Simulation summary

DFT (r2SCAN) run on amorphous In2O3, In atom (bonded to 5 O at 2.06 to 2.23 Å), no defects, quench #3 (remark: such values missed their lab check, which had only other elements; a learned potential made the glass) finished: quadrupole coupling C_Q of ¹¹⁵In = 320 MHz, field-gradient asymmetry η = 0.68
DFT-PBEsol run on anion-substituted wurtzite Al0.75Sc0.25N with 4.17 C and 4.17 O atoms per 100 anion sites, zero external stress, random alloy modelled by one Al36Sc12C2N44O2 SQS, no domain walls (remark: the same calculation in r2SCAN+rVV10 missed its lab check) finished: piezoelectric constant d33 = 21.9 pm/V, piezoelectric constant d31 = -7.7 pm/V, piezoelectric constant d15 = -2.6 pm/V, piezoelectric constant d33,f of a clamped film (along c) = 12.73 pm/V
harmonic transition-state theory on r²SCAN+rVV10//rev-vdW-DF2 run on CH2CHCH(a) → CHCHCH(a) + H(a) on the Co(0001) facet (remark: the same calculation in rev-vdW-DF2 missed its lab check on barriers) finished: log10 of the forward rate constant in s⁻¹ (200 °C) = 7.8, log10 of the forward rate constant in s⁻¹ (300 °C) = 8.8, log10 of the forward rate constant in s⁻¹ (400 °C) = 9.5, log10 of the backward rate constant in s⁻¹ (300 °C, per site at unit coverages) = 8.2
transition-state theory on HSE06-D3(BJ)//r²SCAN+rVV10 run on hydroxylated m-ZrO2(-111) with 4.5 bridging OH/nm², reaction O-H* + Ru(EtCp)2 → O-Ru(EtCp)* + EtCpH (Ru(EtCp)2 = bis(ethylcyclopentadienyl)ruthenium) at a full inhibitor layer of acetylacetone (enol) (bound by Hacac + OH* → C5H7O2* + H2O; 3.0 per nm²), less one molecule per cell,, in-plane cell area 1.33 nm², pressure of the gas 10 Pa (remark: not checked against measurements; no saddle was found; the products lie above the transition state; the reference layer relaxed to a lower form; with estimated vibrations) finished: log10 of the net rate per site in s⁻¹, ignoring competing reactions (150 °C) = -17.2, log10 of the net rate per site in s⁻¹, ignoring competing reactions (250 °C) = -14.2, log10 of the net rate per site in s⁻¹, ignoring competing reactions (350 °C) = -12.2